Formula & Symmetry & Case & Functional & Remark & Result \\
\hline
Ru₉Zn₇Sb₈ & Fm3̄m & Mg incorporated on the Zn sublattice (MgZn) (8-fold site), substituted fraction x = 1/7 & DFT-PBEsol & - & density of states within about 0.4 eV of the Fermi energy 0.732 states/eV per atom \\
PtPdCu₆ & P4/mmm & neutral Cu-on-Pd antisite (CuPd), 32 atoms/cell & r²SCAN+SOC & - & density of states within about 0.4 eV of the Fermi energy 0.368 states/eV per atom \\
BeZn₃Se₄ (100) surface & I4̄2m & t_film = 11.0 Å & HSEsol & - & conduction band minimum below the vacuum level 4.76 eV \\
FeCoPd₂ & I4/mmm & neutral vacant Pd site (VPd), 32 atoms/cell & DFT-r2SCAN & - & mean outward displacement of first-shell atoms from the defect site -0.055 Å; maximum host-atom displacement 0.079 Å \\
ZrAuIn (112̄0) surface & P6₃mc & t_film = 9.1 Å & DFT-r2SCAN & - & E_vac − E_F 4.41 eV \\
YPd₃Au₄ & Immm & - & PET-OMAD-S (machine-learned potential) & - & atomic volume 16.8 Å3/atom \\
TaNi & P6₃/mmc & - & DFT (LDA) & - & density of states within about 0.4 eV of the Fermi energy 1.113 states/eV per atom \\
MgRhIn₂ (001) surface & Cmcm & t_film = 8.4 Å & DFT-HSE06 & - & E_vac − E_F 3.71 eV \\
FeNiGe & P-62m & - & r²SCAN+rVV10 & - & ΔH_f -0.10 eV atom⁻¹ \\
SrScPd₂Al (100) surface & I4̄m2 & t_film = 4.3 Å & HSE12s+SOC & - & density of states within about 0.2 eV of the Fermi energy 0.763 states/eV per atom \\
NiSn₂ & Fm3̄m & - & DFT (LDA) & doubtful & density of states within about 0.4 eV of the Fermi energy 0.382 states/eV per atom \\
Pd₆Bi₅AsSb₂ & P1 & distant pair & MS-B86bl & - & density of states within about 0.4 eV of the Fermi energy 0.455 states/eV per atom \\